{"formula": "amorphous Si3N4 with 4.3 NH2 and 4.3 NH per nm²", "case": "bis(ethylcyclopentadienyl)ruthenium adsorbed on a full inhibitor layer of benzotriazole (bound by benzotriazole + NH2* → C6H4N3* + NH3; 3.4 per nm²), 1.16 nm² cell", "xc": "transition-state theory on rev-vdW-DF2//r2SCAN+rVV10", "remark": "not checked against measurements; one patch of a glass that a learned potential made; the slab has a lower form; with estimated vibrations", "log10 of the rate constant for non-dissociative desorption in s⁻¹ at 150 °C": 12.1}
{"formula": "MFM capacitor at 0 V (ferroelectric: Pca21 ZrO2 (111), both electrodes: Si-terminated NiSi2 (111))", "case": "idealized single-domain stack with sharp interfaces, film of 6 cation planes, its in-plane lattice imposed on NiSi2 (CaF2 prototype), polarization taken as the change from cubic fluorite", "xc": "PBEsol on r2SCAN+rVV10 geometries", "remark": "not checked against measurements; the electrode is strained by up to 5.6%", "E_⊥ in the film (normal to the film plane, negative if opposing P) [MV/cm]": 2.4}
{"formula": "reaction [Ni(H2O)6]²⁺ + C5H7O2⁻ ⇌ [Ni(C5H7O2)(H2O)4]⁺ + 2 H2O in aqueous solution", "case": "ligand, in any protonation state: acetylacetonate", "xc": "PBE0-D3(BJ)/SMD//B3LYP-D4 with 12 explicit outer waters", "remark": "the same calculation in ωB97M-V/SMD missed its lab check; the method's mean absolute error on like measurements is 2.2 log units", "log stability constant (log₁₀ K) at 25 °C": 10.9}
{"formula": "reaction Cu(dmap)* + H* → Cu* + Hdmap* on Cu(111)", "case": "Hdmap: 1-dimethylamino-2-propanol, dmap: 1-dimethylamino-2-propoxide", "xc": "harmonic transition-state theory on optB88-vdW//rev-vdW-DF2", "remark": "the same calculation in rev-vdW-DF2 missed its lab check on barriers; the saddle is only one stage's, and another may be higher; DFT didn't follow the whole path", "log10 of the forward rate constant in s⁻¹ at 200 °C, per site at unit coverages": 5.0, "log10 of the forward rate constant in s⁻¹ at 300 °C, per site at unit coverages": 6.5, "log10 of the forward rate constant in s⁻¹ at 400 °C, per site at unit coverages": 7.6, "lg(k_rev/s⁻¹) at 300 °C, site-normalised, unit coverages": 10.9}